Computed values

Formula  Symmetry  Case  Theory  Energy relative to the unstrained cell [meV/atom]  Mean in-plane stress, positive in tension [GPa]
WNi2Si3  Pmc21  -0.75% biaxial strain in the (100) plane  PET-OMAD-S (machine-learned potential)  1.045  -1.703
SnInO4  I-4m2  -3.6% biaxial strain in the (110) plane, other dimensions held  PET-OMat-S (machine-learned potential)  29.71  -9.330